First-principles data

crystal & case & method & remark & result \\
\hline
a free-standing (100) film of 4 cation layers cut from non-polar orthorhombic (Pbcn) ZrO2 & indexed on a 5.0 × 5.6 × 5.2 Å cell, bare & one-shot HSE06 on r²SCAN+rVV10 orbitals and geometries & not checked against measurements; the Pbcn crystal isn't quite a minimum; the film left that phase as it relaxed, and what it became depends on the search & surface excess energy per unit area relative to the parent crystal, averaged over both sides 1.497 J/m^2; E_rel (reference: bulk monoclinic P21/c) 788.6 meV per cation \\
(111)-cut slab of r-phase (R3) HfO2 with 5 cationic layers and vacuum on both sides & indices referred to a 5.1 × 5.1 × 5.1 Å cell, clean surfaces, faces labeled by the as-cut polarization & r²SCAN+rVV10 & not checked against measurements; the film left that phase as it relaxed, and what it became depends on the search & surface excess energy per unit area relative to the parent crystal, averaged over both sides 1.257 J/m^2; E_rel (reference: bulk monoclinic P21/c) 534.8 meV per cation; electron potential energy in vacuum outside the positive polar surface minus that outside the negative one -2.26 eV \\
vacuum-separated Hf0.5Zr0.5O2 (001) slab containing 6 cation planes and constructed from the non-centrosymmetric orthorhombic structure (space group Pca2_1) & pristine surfaces, after in-plane lattice relaxation, polar axis [001], Hf and Zr occupying alternate planes, areas and face polarity assigned from the unrelaxed cut & HSE06 on r²SCAN+rVV10 geometries & not checked against measurements; the film left that phase as it relaxed, and what it became depends on the search & surface excess energy per unit area relative to the parent crystal, averaged over both sides 0.813 J/m^2; E_rel (reference: bulk monoclinic P21/c) 290.8 meV per cation; electron potential energy in vacuum outside the positive polar surface minus that outside the negative one 0.01 eV \\